(0001) ordered Hf0.25Zr0.75Ru surface (R-3m, rhombohedral), half a layer of Zr termination above Ru, Zr, Ru and Hf by DFT (r2SCAN) → shift of the outer Zr atoms toward the vacuum, relative to the slab midplane -0.17 Å
ordered InBr0.5Cl0.5 (Amm2, orthorhombic) by r²SCAN+rVV10 → closest In–Cl contact distance 2.82 Å, closest In–Br contact distance 2.95 Å